## In2CO [R-3m], +0.8% biaxial strain in the (0001) plane
PET-MAD-S 1.6 (machine-learned potential) results
E_strain: 1.408 meV/atom
mean in-plane stress σ_∥ (positive = tensile): 1.938 GPa

## NiPd2Co [I4/mmm]
GGA-PBEsol results
remark: without LO-TO splitting
top zone-centre optical mode: 245 1/cm

## tetragonal Au2AgIn [I4/mmm]
GGA-PBEsol results
lowest optical phonon frequency at Γ (imaginary shown as negative): 64.51 1/cm

## tetragonal FeCo5Al4 [P4/mmm]
GGA-PBEsol results
E_f: -0.50 eV per atom

## cubic calcium metasilicate perovskite [Pm-3m]
r2SCAN meta-GGA results
electron effective mass: 0.38 m0

## monoclinic LaAlTiO5 [C2/c]
GGA-PBEsol results
atomic volume: 12.4 Å³/atom

## rhombohedral Na2LiWO3Br3 [R3]
revTPSS results
remark: doubtful: it includes the strain energy of another functional's geometry
E_f: -1.65 eV per atom

## tetragonal AuLi2 [I41/amd]
MS-PBEl results
DOS near E_F (about ±0.4 eV): 0.311 states/eV per atom
relative energy vs. the Immm polymorph: 42.69 meV/atom

## Cu2CdO4 [I41/a]
SevenNet-l3i5 (machine-learned potential) results
E_f: -0.69 eV per atom

## tetragonal TiNi4Zn2Ge [P4/mmm], P4/mmm configuration, 33% heteroatomic pairs
HSE06 hybrid DFT results
remark: doubtful: it includes the strain energy of another functional's geometry
energy measured from that of the P4/mmm ordering with an unlike-pair fraction of 100%: -54.63 meV/atom

## rhombohedral MoFeIrSn [R3m]
PET-OMat-S (machine-learned potential) results
bulk elastic modulus: 189 GPa

## rhombohedral Cs6BiSbSe6 [R3m]
TASK results
calculated band gap: 2.63 eV

## tetragonal Ta4Ru [I4/m]
r2SCAN meta-GGA results
bulk elastic modulus: 230 GPa

## monoclinic KLa2NbO6 [C2/m]
r2SCAN meta-GGA results
remark: doubtful
m_h* (harmonic average over directions): 3.047 m0

## tetragonal AgCu [P4/mmm]
GGA-PBEsol results
remark: doubtful
average Fermi velocity: 11.69 10⁵ m/s

## cubic TaTi2 [Fd-3m]
r2SCAN meta-GGA results
elastic stiffness constant C44: 4.16 GPa
maximum local spin moment: 0.701 μ_B
Voigt-Reuss-Hill Poisson ratio ν_VRH: 0.462

## Ta2NbWSe8 [Pmm2], +4.5% biaxial strain in the (010) plane
rev-vdW-DF2 results
DOS near E_F (about ±0.4 eV): 0.628 states/eV per atom
E_strain: 49.28 meV/atom
mean in-plane stress σ_∥ (positive = tensile): 7.674 GPa

## hexagonal V2MoCrN4 [P-6m2]
HSE06 hybrid DFT results
atomic volume: 8.6 Å³/atom

## tetragonal CrCoPt6 [P4mm], biaxially strained by -1% in the (001) plane
r2SCAN meta-GGA results
magnetic moment per atom: 0.00 μB/atom

## LiCd2AlTe4 [I-42m]
HSE06 hybrid DFT results
E_f: -0.72 eV per atom

## cubic Ba2RuHgO6 [Fm-3m]
vdW-DF2 results
DOS near E_F (about ±0.2 eV): 0.555 states/eV per atom
spin polarization near the Fermi level: 99.61 %
maximum local spin moment: 1.207 μ_B

## tetragonal Li2BeSnSe4 [I-4]
rev-vdW-DF2 results
m_h* (harmonic average over directions): 0.511 m0

## CrGa2Sb2 [Ibam]
r2SCAN meta-GGA results
remark: doubtful: it includes the strain energy of another functional's geometry
E_f: -0.07 eV per atom

## tetragonal Ti3Ru2Ir [I4/mmm], biaxially strained by +1.2% in the (001) plane
r2SCAN meta-GGA results
DOS near E_F (about ±0.4 eV): 0.879 states/eV per atom
E_strain: 4.664 meV/atom
mean in-plane stress σ_∥ (positive = tensile): 4.509 GPa